HSE06 (partly with r2SCAN force constants) + T-matrix and Boltzmann transport run on alpha-Al₂O₃, substitutional lithium impurity at the aluminum site, defect charge -2, conc. 1E20 cm-3, w/o free-carrier scattering, directional avg. (remark: the same calculation in r2SCAN missed its lab check on dopants that give free carriers; the defect's scattering is probably a little low) finished: κL reduction at 300 K = 10 %, thermal resistivity increment ΔW (300 K) = 3.1 m K/kW
PBEsol (partly with r2SCAN force constants) + T-matrix and Boltzmann transport run on rutile SnO₂ [P4₂/mnm], substitutional vanadium impurity at the tin site, defect charge +1, conc. 1E20 cm-3, w/o free-carrier scattering, directional avg. (remark: the same calculation in r2SCAN missed its lab check on dopants that give free carriers; the defect's scattering is probably a little low; the change in the bonds probably reaches beyond the atoms calculated) finished: κL reduction at 300 K = 23 %, thermal resistivity increment ΔW (300 K) = 7.8 m K/kW